DFT results

MnAcSi (P4/nmm)
functional: r2SCAN with spin-orbit coupling, self-consistent
MCA constant K from self-consistent r2SCAN calculations: 5.64 MJ/m³
MAE per magnetic atom (r2SCAN, self-consistent): 2.596 meV

MnTaSi (Pnma)
functional: r2SCAN with spin-orbit coupling, self-consistent
MCA constant K from self-consistent r2SCAN calculations: 0.45 MJ/m³
MAE per magnetic atom (r2SCAN, self-consistent): 0.116 meV

AuFeF4 (C2/m)
functional: r2SCAN with spin-orbit coupling, self-consistent
MCA constant K from self-consistent r2SCAN calculations: 0.22 MJ/m³
MAE per magnetic atom (r2SCAN, self-consistent): 0.151 meV

HfMnP (Pnma)
functional: r2SCAN with spin-orbit coupling, self-consistent
MCA constant K from self-consistent r2SCAN calculations: 0.42 MJ/m³

AuFeCs2F6 (P4/mmm)
functional: r2SCAN with spin-orbit coupling, self-consistent
MCA constant K from self-consistent r2SCAN calculations: -0.13 MJ/m³
MAE per magnetic atom (r2SCAN, self-consistent): -0.147 meV

Cr3Li3Te4I4 (R3m)
functional: r2SCAN with spin-orbit coupling, self-consistent
MCA constant K from self-consistent r2SCAN calculations: -2.29 MJ/m³
MAE per magnetic atom (r2SCAN, self-consistent): -1.944 meV

YCo2 (P63/mmc)
functional: r2SCAN with spin-orbit coupling, self-consistent
MCA constant K from self-consistent r2SCAN calculations: 0.25 MJ/m³
MAE per magnetic atom (r2SCAN, self-consistent): 0.036 meV

FeIr3 (Pm-3m)
functional: r2SCAN with spin-orbit coupling, self-consistent
MCA constant K from self-consistent r2SCAN calculations: -22.58 MJ/m³
MAE per magnetic atom (r2SCAN, self-consistent): -7.768 meV

FeTa2B2 (P4/mbm)
functional: r2SCAN with spin-orbit coupling, self-consistent
MCA constant K from self-consistent r2SCAN calculations: -3.49 MJ/m³
MAE per magnetic atom (r2SCAN, self-consistent): -1.227 meV

OsMnRb2H6 (P-3m1)
functional: r2SCAN with spin-orbit coupling, self-consistent
MCA constant K from self-consistent r2SCAN calculations: -2.70 MJ/m³
MAE per magnetic atom (r2SCAN, self-consistent): -2.672 meV

MnLuSi (Pnma)
functional: r2SCAN with spin-orbit coupling, self-consistent
MCA constant K from self-consistent r2SCAN calculations: 0.86 MJ/m³
MAE per magnetic atom (r2SCAN, self-consistent): 0.286 meV

NiMn (Pnma)
functional: r2SCAN with spin-orbit coupling, self-consistent
MCA constant K from self-consistent r2SCAN calculations: 0.11 MJ/m³
MAE per magnetic atom (r2SCAN, self-consistent): 0.016 meV